DFT results

compound	space group	case	functional	remark	result
TiAl₃	I4/mmm	S at an interstitial site, ground-state configuration, S adjacent to 2 Ti and 4 Al, for H₂S reacting to give dissolved S and free H₂	PBEsol on rescaled r2SCAN geometries	not checked against measurements	energy of solution ΔE_sol (ZPE not included) 1.80 eV; heat of solution with the ZPE correction calculated in r2SCAN 1.74 eV
Ti₅Si₃	P6₃/mcm	Sb substituting for Si	PBEsol on r2SCAN geometries	not checked against measurements	dissolution energy of Sb with elemental bulk Sb and Si as reference states 0.96 eV